DFT results

We ran HSE on N on O's site next to N on O's site in rhombohedral LaAlO3 (R-3c) (in its lowest form at each charge) (remark: rough, as the host's stress is far from linear; depends on the cell's size; not checked against measurements) and found that its pressure coefficient of the transition level's height above the valence band (+4/+3) is -31 meV/GPa and its pressure coefficient of the transition level's depth below the conduction band (+4/+3) is 22 meV/GPa.